SiH4 adsorbed on fluorinated anatase TiO2(001), with 4.7 terminal F per nm², adsorbed as the whole molecule, 0.78 per square nanometre
functional: rev-vdW-DF2//r²SCAN+rVV10
remark: not checked against measurements; the real surface's reconstruction is left out
E_ad (negative values indicate attraction to the surface): -0.19 eV